According to r²SCAN, the (010) surface of Ni-Pd-Ga compound Ni₂PdGa₃ (Cmmm, #65) (spin polarization neglected) has a surface energy σ of 1.32 J m⁻².